First-principles data

With LAK on r2SCAN geometries, we obtain for a Ga atom (bonded to 4 O; 3.52 Å from the defect) at interstitial H (charge -1; as a hydroxyl; nearest metals Zn at 2.3 Å, Zn at 2.5 Å, In at 2.6 Å, In at 2.6 Å and Ga at 3.0 Å) in amorphous InGaZnO4 (cooled at 3 K/ps) (remark: such values missed their lab check; a learned potential made the glass; it may ionize in a larger cell; metals trap two of the electrons, and in HSE06 such forms are almost never as stable as charge +1; the sign means little, as η is near 1) a ⁷¹Ga quadrupolar coupling constant C_Q of -13.9 MHz. Calculations on the reaction CH3* + H* → CH4(g) (recombinative desorption) at two neighbouring top atoms (Ga-CH3 and Ga-H) on otherwise H-covered Al0.25Ga0.75N(0001) (H on three top atoms in four, 1.04 nm² cell) with r2SCAN+rVV10 (remark: one random arrangement of the alloy) yield a ZPE correction to the barrier of -0.08 eV and a zero-point correction to ΔE_rxn, to the separated products of 0.01 eV. Calculations on Si-N bond breaking by H2O, with assistance from H3PO4, in the water-solvated Si(OH)3-NHBH2 cluster model of SiBN (3 further explicit waters, etchant at 1 mol/L, direct path with no adduct) with ωB97M-V/SMD//B3LYP-D4 (remark: this method missed its lab check) yield a ΔG_RC relative to isolated reactants (T = 25 °C) of 27.3 kJ mol⁻¹, a Gibbs energy at 25 °C of the activated complex (forming Si···O, breaking Si···N) minus that of the isolated reactants of 93.0 kJ mol⁻¹ and a Gibbs free energy change from the separated reactants to the product complex at 25 °C of -16.0 kJ mol⁻¹. With r2SCAN-D4//ωB97X-D3(BJ), we obtain for the gas-phase dissociative electron attachment e⁻ + Pd(hfac) → Pd + hfac⁻ (hfac: hexafluoroacetylacetonato) (remark: not checked against measurements) a thermodynamic threshold energy at 0 K of -0.61 eV. Calculations on a periodic (111) heterostructure of alternating SrTiO3 and LaAlO3 perovskite layers (2 and 2 cation planes in turn, stress-free, space group P1, pseudocubic axes a ≤ b ≤ c) with DFT-PBEsol (remark: the same calculation in PBEsol on the r2SCAN+rVV10 structure missed its lab check; functionals give different space groups) yield an ε_∞,aa of 5.28, an ε_∞ along b of 5.29 and an ε^∞_cc of 5.29. Calculations on gaseous F3NO (name: trifluoramine oxide) with ωB97M-V//ωB97X-D3(BJ) (remark: not checked against measurements; spin-contaminated) yield a vertical detachment energy of the anion of 5.44 eV. With DD-RSH-CAM, we obtain for Sn_B in c-BP (remark: a further charge may be stable; this method missed its lab check) a maximum stable charge state of 1 e and a minimum stable charge q_min of 0.00 e. With DFT-r2SCAN, we obtain for a Zn atom (bonded to 3 O; to 4 O without the defect; 1.63 Å from the defect) at an O vacancy holding one H (charge -1; as H on metal; the missing O was bonded to 4 Zn; nearest metals Zn at 1.4 Å, Zn at 1.6 Å, Zn at 1.8 Å, Zn at 2.2 Å and Zn at 3.6 Å) in amorphous Ga-Zn mixed oxide with a molar Ga-to-Zn ratio of 1:5 (remark: not checked against measurements; a learned potential made the glass; metals trap two of the electrons, and in HSE06 such forms are almost never as stable as charge +1; without the cell's charged background, about 0.2 eV higher per unit of positive charge; with the core hole its sign may differ) a ΔE_B(Zn 1s, initial state) with respect to the pristine-film Zn average of 0.78 eV and an initial-state Zn 1s core-level shift (CLS) from the same atom's binding energy in the pristine structure of 0.67 eV. With DFT-HSE06, we obtain for Ge_Al in CuAu-I GaAlAs2 (an ordered alloy, with the pure elements as reservoirs) (remark: not checked against measurements) an E_form (E_F at midgap) of 1.43 eV, a ground-state defect charge for E_F − E_V = E_g/2 of 1 e, a defect formation energy at the valence band maximum (q = +1) of 0.50 eV and a defect formation energy at the valence band maximum (q = 0) of 2.26 eV. With ωB97M-V//ωB97X-D3(BJ), we obtain for gaseous GeMeCl (name: chloro(methyl)germanium) a ground state multiplicity M of 1. With harmonic transition-state theory on RPBE//rev-vdW-DF2, we obtain for the reaction PF2* → PF* + F* on Ni/Si-terminated NiSi(010) (axes b < a < c) a log10 of the forward rate constant in s⁻¹ at 200 °C of 10.2, a log10 of the forward rate constant in s⁻¹ at 300 °C of 10.6, a log10 of the forward rate constant in s⁻¹ at 400 °C of 10.9 and a log10(k_rev/s⁻¹) at 300 °C, per site at unit coverages of -0.8. Calculations on the gas-phase reaction MoF6 + SiH3NHSiH3 → Mo(N(SiH3)2)F5 + HF (second reactant: a molecular model of an imide bridge; surface modeled: silicon nitride) with PBE0-D3(BJ)//ωB97X-D3(BJ) (remark: not checked against measurements) yield an enthalpy change of the reaction at 298 K of 21.7 kJ mol⁻¹.